First-principles data

[ωB97M-V//ωB97X-D3(BJ)] gaseous GeFI, name: fluoroiodogermylene: change in the cation's energy on relaxing from the neutral's geometry = -0.35 eV, change in the anion's energy on relaxing from the neutral's geometry = -0.25 eV
[ωB97M-V//ωB97X-D3(BJ)] gaseous CH2=CMeCOOMe, name: methyl methacrylate: change in the cation's energy on relaxing from the neutral's geometry = -0.45 eV
[ωB97M-V//ωB97X-D3(BJ)] gaseous Mo(NtBu)2H2, name: bis(tert-butylimido)dihydridomolybdenum: change in the cation's energy on relaxing from the neutral's geometry = -0.62 eV, change in the anion's energy on relaxing from the neutral's geometry = -0.43 eV
[ωB97M-V//ωB97X-D3(BJ)] gaseous CuCl(NMe3), name: chloro(trimethylamine)copper: change in the cation's energy on relaxing from the neutral's geometry = -0.13 eV